Simulation summary

Formula; Space group; Functional; Result
Zn2Sn2Sb3As; C2; r2SCAN+rVV10; "mean phonon frequency 135 cm-1; Debye temperature of the mean phonon frequency 259 K; widest phonon gap 9 cm-1; zero point energy 25.2 meV/atom; isochoric specific heat at 298 K 0.237 J/(g K)"
Cs1 F6 Ga3 O6 Se2; P6₃mc, hexagonal; r²SCAN; "mean phonon frequency (Cs) 53 cm-1; mean phonon frequency (Ga) 246 cm-1; mean phonon frequency (Se) 273 cm-1; mean phonon frequency (O) 459 cm-1; mean phonon frequency (F) 307 cm-1"
Sr2MnHfO6; I4/m; r2SCAN+U; "mean phonon frequency (Sr) 130 cm-1; mean phonon frequency (Mn) 351 cm-1; mean phonon frequency (Hf) 172 cm-1; mean phonon frequency (O) 412 cm-1"
Ba1 F4 O1 Ti1; Pbcm, orthorhombic; r²SCAN; "mean phonon frequency (Ba) 90 cm-1; mean phonon frequency (Ti) 351 cm-1; mean phonon frequency (O) 440 cm-1; mean phonon frequency (F) 278 cm-1"